First-principles data

molybdenum disilicide (MoSi2) [I4/mmm, No. 139], unsupported (101) film with a thickness of 1.19 nm, made, 12 atomic layers thick, terminated on each side by Si 0.99 Å above the next Mo plane before relaxation, ordered top-side H adsorption at 7.4×10¹⁴ atoms/cm² by r2SCAN meta-GGA -> z(H) − z(highest film atom) 0.84 angstrom, shortest H(ads)–Si interatomic distance 1.61 angstrom